Simulation summary

## Ni₂Y₃Si₂ (space group Immm), (100) surface plane, 10.0 Å thick
r²SCAN results
surface energy per unit area: 1.59 J/m^2

## Co₂Mn (space group Cmcm)
DFT-LDA results
remark: doubtful: it includes the strain energy of another functional's geometry
formation enthalpy: -0.08 eV atom⁻¹

## CsSrN9 (space group C2/c), neutral Ar interstitial, 44-atom cell
r²SCAN results
calculated largest spacing between adjacent energy levels near the Fermi level: 4.250 eV
calculated energy gap between occupied and unoccupied states: 4.250 eV

## MoFeMn₂O₆ (space group R3), Cl substitutional on O (site 1 of 2), site fraction 1/24
r²SCAN results
remark: doubtful
density of electronic states g(E) within roughly 0.4 eV on either side of the Fermi level: 0.262 states/eV per atom
spin polarization around the Fermi energy: -67.90 %
maximum atom-resolved spin moment: 4.154 μ_B

## Al₂GaP₂Sb (space group Imm2)
HSE results
calculated largest spacing between adjacent energy levels near the Fermi level: 1.458 eV
calculated energy gap between occupied and unoccupied states: 1.458 eV

## diamond (C), substitutional Se atom, site fraction 1/54
TASK results
remark: doubtful: the moment doesn't fit the electron count, so bands are partly filled on this k-mesh
spectral reflectance at 589 nm: 7.421 %
optical constant n at 589 nm: 0.955
imaginary part of the refractive index at 589 nm: 0.551
optical constant n at 193 nm: 2.809
imaginary part of the refractive index at 193 nm: 0.374

## Zr₅N₂ (space group P1̄), Ti substitutional on Zr (site 2 of 3), site fraction 1/20
MACE-MPA-0 (machine-learned potential) results
substitution energy E_sub: 0.21 eV

## TiHf₂S₂Se₄ (space group P3m1)
SCAN0 results
calculated largest spacing between adjacent energy levels near the Fermi level: 1.438 eV
calculated energy gap between occupied and unoccupied states: 1.438 eV

## AgV₃S₆ (space group R3̄)
GGA-PBEsol results
bulk elastic modulus: 61 GPa

## Pd7Ag (space group Fm-3m), neutral Ag-on-Pd antisite (next to 12 Pd), 32-atom cell, Ag-rich
mBEEF results
remark: doubtful: it includes the strain energy of another functional's geometry
formation energy: -0.07 eV

## Hf₄ScN₅ (space group R3̄m), neutral vacant Hf site (site 1 of 2), 30-atom supercell, referenced to the pure elements
r2SCAN+D3(BJ)-ATM+SOC results
remark: doubtful: it includes the strain energy of another functional's geometry
formation energy: 1.93 eV

## Mo₂SSe₂Te (space group Cm)
HSE06+D3(BJ) results
calculated largest spacing between adjacent energy levels near the Fermi level: 0.950 eV
calculated energy gap between occupied and unoccupied states: 0.950 eV

## Ag₃Sc₂ (space group I4/mmm)
DFT-LDA results
volume per atom: 18.0 Å³/atom

## In2Al6As6BiSb (space group Cm)
HSE results
average distance d_avg from Sb to the 4 nearest atoms: 2.622 Å
average distance d_avg from Bi to the 4 nearest atoms: 2.666 Å

## MoSi2-type PdTi₂, vanadium substitutional on Ti, site fraction 1/18
GGA-PBEsol results
density of electronic states g(E) within roughly 0.4 eV on either side of the Fermi level: 0.820 states/eV per atom

## PtMoVTi (space group F4̄3m), (110) surface plane, 8.7 Å thick
GGA-PBEsol results
WF: 4.73 eV

## LuRa₂SbO₆ (space group Fm3̄m), K substitutional on Ra, site fraction 1/8
r²SCAN results
lattice parameter along the a axis: 8.439 Å
mean dopant-site bond length (CN = 12): 3.014 Å
relative change in volume per atom: -0.607 %

## La8As3PSe4 (space group R-3m), Hf substituting for La (next to 2 As, 1 P and 3 Se), 1 in 16
r²SCAN results
lattice parameter along the a axis: 8.592 Å
lattice parameter c: 21.23 Å
mean dopant-site bond length (CN = 6): 2.866 Å
relative change in volume per atom: -2.301 %

## BaAgIn6 (space group P4/mmm), neutral Ba vacancy, 32-atom cell
r²SCAN results
mean outward NN displacement Δr around the defect: -0.028 Å
largest displacement magnitude among host-lattice atoms: 0.078 Å

## Al₂Ta₃ (space group P4/mbm), (101) surface plane, 10.8 Å thick
r²SCAN results
WF: 3.87 eV

## Zn₄CdMgO₆ (space group P3)
HISS results
calculated largest spacing between adjacent energy levels near the Fermi level: 3.466 eV
calculated energy gap between occupied and unoccupied states: 3.466 eV

## YNi3Cu2 (space group P6/mmm), Co substituting for Ni, 1 in 18
GGA-PBEsol results
substitution energy E_sub: 0.54 eV

## Ag2In6Sn (space group Cm)
r²SCAN results
density of electronic states g(E) within roughly 0.4 eV on either side of the Fermi level: 0.395 states/eV per atom

## Pt₂TaSe₆ (space group P3̄m1), vanadium substitutional on Ta, site fraction 1/4
HSE06+D3(BJ) results
remark: doubtful: differences from other cells or methods may come from unequal k-meshes, smearings or other settings
total spin magnetic moment of the cell: 2.125 μ_B